Task: estimate the HSE06+D3(BJ)//r2SCAN+rVV10 result for the Cu_4 cluster on α-Al2O3(0001) hydroxylated with 15.3 bridging OH per nm² (most favorable adsorption geometry found, cluster unreacted with the surface) (remark: the same calculation in r2SCAN+rVV10 missed its lab check).
Answer: binding energy per atom against isolated adatoms (positive if bound) 1.08 eV, binding energy per atom against free atoms (positive if bound) 1.89 eV and energy to split into adsorbed clusters of 2 and 2 atoms 0.85 eV

Q: What does rev-vdW-DF2 give for W_3/α-cristobalite SiO2(101), Cl coverage 4.9 per nm² (most favorable adsorption geometry found, cluster unreacted with the surface) (remark: the same calculation in r2SCAN+rVV10 missed its lab check; rests on an intact structure that is metastable against reacting with the surface)?
A: The binding energy per atom against isolated adatoms (positive if bound) is 3.51 eV, the energy to detach one atom as an isolated adatom is 5.35 eV, the energy per atom relative to the bulk metal is 4.91 eV and the binding energy per atom against free atoms (positive if bound) is 3.82 eV.